Calculations on GdTaSi in P4/nmm with DFT-r2SCAN yield a density of 9.64 g/cm^3, a formation energy ΔEcp relative to the most competing phases of -21 meV/atom, an atomization energy per atom of 6.19 eV/atom and a density of states at the Fermi level of 0.25 per eV per atom.

Calculations on La2PtCu3 in Imm2 with DFT-PBEsol yield a density of 9.05 g/cm^3, a formation energy ΔEcp relative to the most competing phases of 36 meV/atom and a density of states at the Fermi level of 0.78 per eV per atom.

Calculations on MgHfB4 in Immm with DFT-r2SCAN yield a density of 6.97 g/cm^3, a formation energy ΔEcp relative to the most competing phases of 56 meV/atom, an atomization energy per atom of 6.05 eV/atom and a density of states at the Fermi level of 0.19 per eV per atom.

Calculations on Pb7SiO16 in Immm with DFT-r2SCAN yield a density of 9.07 g/cm^3, a formation energy ΔEcp relative to the most competing phases of 93 meV/atom and an atomization energy per atom of 4.04 eV/atom.